1. tetragonal RbHgF (rubidium mercury fluoride) in No. 129: r²SCAN+rVV10 shifted to the HSE06 gap long-wavelength limit of the optical refractive index n∞ 2.47, ε_inf 6.10, 589 nm refractive index 3.17, long-wavelength birefringence 0.625, Δn(589 nm) 1.437, absorption threshold for vertical transitions at α = 1 μm⁻¹ 1.94 eV
2. ludwigite Ni5SnO4(BO3)2: r²SCAN+U shifted to the HSE06 gap long-wavelength limit of the optical refractive index n∞ 1.93, ε_inf 3.74, 589 nm refractive index 1.97, long-wavelength birefringence 0.043, Δn(589 nm) 0.047, Abbe number Vd 37
3. rhombohedral Ba3PbUS6 (barium lead uranium sulfide) in No. 167: r²SCAN+rVV10 shifted to the HSE06 gap long-wavelength limit of the optical refractive index n∞ 2.30, ε_inf 5.27, 589 nm refractive index 2.40, long-wavelength birefringence 0.120, Δn(589 nm) 0.136, absorption threshold for vertical transitions at α = 1 μm⁻¹ 2.57 eV
4. monoclinic V3SeCl7 in No. 8: r²SCAN+U+rVV10 shifted to the HSE06 gap long-wavelength limit of the optical refractive index n∞ 2.14, ε_inf 4.56, 589 nm refractive index 2.33, long-wavelength birefringence 0.205, Δn(589 nm) 0.365, absorption threshold for vertical transitions at α = 1 μm⁻¹ 2.29 eV
5. trigonal Sr3Cu2Cd2Sb4 (strontium copper cadmium antimonide) in No. 164: r²SCAN+rVV10 shifted to the HSE06 gap long-wavelength limit of the optical refractive index n∞ 3.43, ε_inf 11.8, 589 nm refractive index 4.64, long-wavelength birefringence 0.223, Δn(589 nm) 0.290, absorption threshold for vertical transitions at α = 1 μm⁻¹ 1.49 eV
6. monoclinic C7H4IN in No. 14: r²SCAN+rVV10 shifted to the HSE06 gap long-wavelength limit of the optical refractive index n∞ 1.89, ε_inf 3.56, 589 nm refractive index 1.95, long-wavelength birefringence 0.261, Δn(589 nm) 0.296, Abbe number Vd 18
7. monoclinic La2AlP3 (lanthanum aluminum phosphide) in No. 15: r²SCAN shifted to the HSE06 gap long-wavelength limit of the optical refractive index n∞ 3.43, ε_inf 11.8, 589 nm refractive index 3.98, long-wavelength birefringence 0.182, Δn(589 nm) 0.274, absorption threshold for vertical transitions at α = 1 μm⁻¹ 1.46 eV
8. K2RhCl2F4 in I4/mmm: r²SCAN shifted to the HSE06 gap long-wavelength limit of the optical refractive index n∞ 1.71, ε_inf 2.92, 589 nm refractive index 1.77, long-wavelength birefringence 0.169, Δn(589 nm) 0.192, absorption threshold for vertical transitions at α = 1 μm⁻¹ 2.32 eV
9. monoclinic InBrF in No. 12: r²SCAN+rVV10 shifted to the HSE06 gap long-wavelength limit of the optical refractive index n∞ 1.94, ε_inf 3.78, 589 nm refractive index 2.03, long-wavelength birefringence 0.320, Δn(589 nm) 0.418, Abbe number Vd 13
10. C6H14Cl3N2NaO8 in P-1: r²SCAN+rVV10 shifted to the HSE06 gap long-wavelength limit of the optical refractive index n∞ 1.67, ε_inf 2.79, 589 nm refractive index 1.71, long-wavelength birefringence 0.211, Δn(589 nm) 0.239, Abbe number Vd 25
11. InBrF2 in C2/m: r²SCAN+rVV10 shifted to the HSE06 gap long-wavelength limit of the optical refractive index n∞ 1.71, ε_inf 2.92, 589 nm refractive index 1.74, long-wavelength birefringence 0.187, Δn(589 nm) 0.212, Abbe number Vd 33
12. triclinic KCuUS4 (potassium copper uranium sulfide) in No. 2: r²SCAN shifted to the HSE06 gap long-wavelength limit of the optical refractive index n∞ 2.88, ε_inf 8.30, 589 nm refractive index 3.35, long-wavelength birefringence 0.725, Δn(589 nm) 0.956, absorption threshold for vertical transitions at α = 1 μm⁻¹ 1.53 eV
13. tetragonal Cs3AmF8 (cesium americium fluoride) in No. 139: r²SCAN shifted to the HSE06 gap long-wavelength limit of the optical refractive index n∞ 1.60, ε_inf 2.57, 589 nm refractive index 1.65, long-wavelength birefringence 0.010, Δn(589 nm) 0.020, absorption threshold for vertical transitions at α = 1 μm⁻¹ 3.05 eV
14. cubic MgNbIrZn intermetallic in No. 216: r²SCAN shifted to the HSE06 gap long-wavelength limit of the optical refractive index n∞ 4.70, ε_inf 22.1, 589 nm refractive index 7.98, absorption threshold for vertical transitions at α = 1 μm⁻¹ 1.64 eV, computed energy difference ΔE (absorption onset minus band gap) 0.35 eV, absorption threshold for vertical transitions at α = 10 μm⁻¹ 1.83 eV
15. tetragonal Ag2CdTiS4 (silver cadmium titanium sulfide) in No. 121: r²SCAN shifted to the HSE06 gap long-wavelength limit of the optical refractive index n∞ 2.58, ε_inf 6.65, 589 nm refractive index 2.90, long-wavelength birefringence 0.085, Δn(589 nm) 0.133, absorption threshold for vertical transitions at α = 1 μm⁻¹ 2.46 eV
16. orthorhombic MnCr2WO8 (manganese chromium tungsten oxide) in No. 65: r²SCAN+U shifted to the HSE06 gap long-wavelength limit of the optical refractive index n∞ 2.60, ε_inf 6.73, 589 nm refractive index 3.18, long-wavelength birefringence 0.312, Δn(589 nm) 0.677, absorption threshold for vertical transitions at α = 1 μm⁻¹ 2.01 eV
17. FeGaCl5 in C2/c: r²SCAN+U+rVV10 shifted to the HSE06 gap long-wavelength limit of the optical refractive index n∞ 1.80, ε_inf 3.24, 589 nm refractive index 1.84, long-wavelength birefringence 0.052, Δn(589 nm) 0.062, Abbe number Vd 31
18. SrEuH2Cl2 in P4mm: r²SCAN shifted to the HSE06 gap long-wavelength limit of the optical refractive index n∞ 1.87, ε_inf 3.48, 589 nm refractive index 1.92, long-wavelength birefringence 0.025, Δn(589 nm) 0.037, absorption threshold for vertical transitions at α = 1 μm⁻¹ 2.79 eV
19. Ag2S2O7 in P-1: r²SCAN shifted to the HSE06 gap long-wavelength limit of the optical refractive index n∞ 1.72, ε_inf 2.94, 589 nm refractive index 1.73, long-wavelength birefringence 0.014, Δn(589 nm) 0.014, Abbe number Vd 60
20. monoclinic LiPb2BrCl4 in No. 12: r²SCAN shifted to the HSE06 gap+SOC long-wavelength limit of the optical refractive index n∞ 2.22, ε_inf 4.94, 589 nm refractive index 2.34, long-wavelength birefringence 0.192, Δn(589 nm) 0.249, Abbe number Vd 13
21. monoclinic Ag2HfAs2O6 in No. 12: r²SCAN shifted to the HSE06 gap long-wavelength limit of the optical refractive index n∞ 1.98, ε_inf 3.93, 589 nm refractive index 2.05, long-wavelength birefringence 0.090, Δn(589 nm) 0.115, Abbe number Vd 20
22. orthorhombic K2NaGaO3 (potassium sodium gallium oxide) in No. 67: r²SCAN shifted to the HSE06 gap long-wavelength limit of the optical refractive index n∞ 1.66, ε_inf 2.75, 589 nm refractive index 1.69, long-wavelength birefringence 0.017, Δn(589 nm) 0.019, Abbe number Vd 33
23. rhombohedral RbK2Ag3P2 (rubidium potassium silver phosphide) in No. 166: r²SCAN+rVV10 shifted to the HSE06 gap long-wavelength limit of the optical refractive index n∞ 2.71, ε_inf 7.32, 589 nm refractive index 3.35, long-wavelength birefringence 0.167, Δn(589 nm) 0.563, absorption threshold for vertical transitions at α = 1 μm⁻¹ 1.72 eV
24. tetragonal Cs2TlBiO4 (cesium thallium bismuth oxide) in No. 82: r²SCAN shifted to the HSE06 gap long-wavelength limit of the optical refractive index n∞ 2.19, ε_inf 4.79, 589 nm refractive index 3.06, long-wavelength birefringence 0.110, Δn(589 nm) 0.231, absorption threshold for vertical transitions at α = 1 μm⁻¹ 2.17 eV